{"formula": "individual Se atom on a suspended, defect-free hexagonal bilayer SiO2 membrane", "xc": "r²SCAN+rVV10", "remark": "not checked against measurements; roughly relaxed, and needn't be a minimum or a saddle", "energy relative to the free atom (held at the neck of the widest channel) [eV]": 0.82}
{"formula": "fcc Ag", "case": "F in an interstitial position (F_i), most stable configuration on the diffusion path", "xc": "r2SCAN", "remark": "the same calculation in PBEsol missed its lab check", "one third of the trace of the isotropic elastic dipole tensor, Tr(P)/3 (positive if the defect expands the lattice) [eV]": 11.4}